LaPt₂P₂ [I4/mmm]; r²SCAN; ρ × λ (worst axis): 58.5 ×10⁻¹⁶ Ω m²
ScMnC2 [P63/mmc]; r²SCAN; ρ × λ (worst axis): 34.6 ×10⁻¹⁶ Ω m²